Computed values

At the r²SCAN+rVV10 shifted to the HSE06 gap level, KAcSnS4 (space group P21/m) shows an onset of direct absorption at 1 per μm of 3.34 eV, a calculated onset above band gap of 0.12 eV, an onset of direct absorption at 10 per μm of 4.00 eV, a direct absorption at 589 nm of 0.00 per μm and an efficiency of an ideal solar cell 0.5 μm thick by direct absorption of 1.9 %.

According to r²SCAN + spin-orbit coupling, Cs3Ca2H7 (space group Cmmm) has a valence spin splitting of 0.00 meV, a valence spin splitting coefficient α of 0.00 eV Å, a conduction spin splitting of 0.00 meV and a conduction spin splitting coefficient α of 0.00 eV Å.

At the r2SCAN level, NbCoIrGa (space group I-4m2) shows a states at Fermi level with spin-orbit coupling of 0.24 per eV per atom.

At the r2SCAN level, rhombohedral Nb<sub>2</sub>V<sub>3</sub>Si (space group R-3m) shows a colour CIELAB (L*) of 83, a colour CIELAB (a*) of -2, a colour CIELAB (b*) of 6 and a colour CIELAB (C*) of 6.

According to r2SCAN, orthorhombic CaLa<sub>3</sub>Ir<sub>2</sub> (space group Ibam) has an electrons per atom (filled shells, La 5d) of 2.2, a band centre from the Fermi level (filled shells, La 5d) of -2.06 eV, an electrons per atom (filled shells, La 4f) of 0.2, a band centre from the Fermi level (filled shells, La 4f) of -2.21 eV, an electrons per atom (filled shells, Ir 5d) of 8.1 and a band centre from the Fermi level (filled shells, Ir 5d) of -2.49 eV.

At the r²SCAN+rVV10 shifted to the HSE06 gap level, monoclinic C<sub>11</sub>H<sub>14</sub>BrKN<sub>4</sub>O<sub>2</sub>Pt (space group C2/m) shows a refractive index at 589 nm (at 9° from c) of 1.64, a refractive index at 589 nm (along b) of 1.89 and a refractive index at 589 nm (nearly perpendicular to the bc plane) of 1.90.

At the r2SCAN level, tetragonal SrAg<sub>8</sub>Al<sub>4</sub> (space group I4/mmm) shows a plasma frequency of 4.77 eV, a rms Fermi velocity of 7.46 ×10⁵ m/s, a resistivity times mean free path of 17.3 ×10⁻¹⁶ Ω m², a lowest plasma frequency of 4.49 eV, a highest plasma frequency of 5.29 eV and a resistivity times mean free path along best axis of 14.0 ×10⁻¹⁶ Ω m².

At the r²SCAN+rVV10 level, tetragonal Sr<sub>2</sub>RhPd<sub>3</sub>Bi<sub>4</sub> (space group P-4m2) shows a states at Fermi level with spin-orbit coupling of 0.54 per eV per atom.

At the r2SCAN level, cubic TiTa<sub>2</sub>Nb (space group F-43m) shows a bulk modulus of 162 GPa.

According to r2SCAN, trigonal FrGa(SO<sub>4</sub>)<sub>2</sub> (space group P-3) has an electron mass (in the ab plane) of 0.54 m_e and an electron mass (along c) of 0.57 m_e.

At the HSE06 level, marcasite LiO2 (space group Pnnm) shows a sizes of the largest moments within atomic spheres (O) of 0.29 μB.

According to r²SCAN shifted to the HSE06 gap, orthorhombic K<sub>2</sub>SiN<sub>2</sub> (space group Ibam) has an onset of direct absorption at 1 per μm of 4.52 eV, a calculated onset above band gap of 1.31 eV, an onset of direct absorption at 10 per μm of 5.05 eV, a direct absorption at 589 nm of 0.00 per μm and an efficiency of an ideal solar cell 0.5 μm thick by direct absorption of 0.0 %.